First-principles data

Task: estimate the r2SCAN + Landauer transport result for S at the 70° (10 -6 -4 1)/(8 -6 -2 -9) asymmetric GB in hcp Ru (minimum-energy arrangement found, solute density 3.97 atoms nm⁻²) (remark: this method missed its lab check on pure metals' clean boundaries; the solute changed the boundary's structure; a lower structure may exist).
Answer: ΔγGB (specific resistance change from the clean GB) 0.090 fΩ m², ASR (area-specific resistance) 0.849 fΩ m², average probability that an electron coming from the (10 -6 -4 1) grain is reflected 54.5 %, average probability that an electron coming from the (8 -6 -2 -9) grain is reflected 60.0 % and Landauer conductance per unit area 0.6744 ×10¹⁵ S/m²

Q: What does r2SCAN + Landauer transport give for Mg at the Σ3 (112)[1-10] symmetric tilt grain boundary (coherent twin) in bcc Mo (substituting for Mo, 2.74 solute atoms per nm²) (remark: this method missed its lab check on pure metals' clean boundaries; the solute hardly binds there; the solute's site lies off the boundary plane; may not be converged)?
A: The ΔγGB (specific resistance change from the clean GB) is 0.172 fΩ m², the ASR (area-specific resistance) is 0.832 fΩ m², the 1 − T̄ (T̄ = mean electron transmission probability) is 50.0 % and the Landauer conductance per unit area is 0.6001 ×10¹⁵ S/m².